Computed values

Within WC, the magnesium zinc oxide MgZn3O4 (P3m1, No. 156) (remark: doubtful: it includes the strain energy of another functional's geometry) is found to have a formation energy of -1.76 eV atom⁻¹.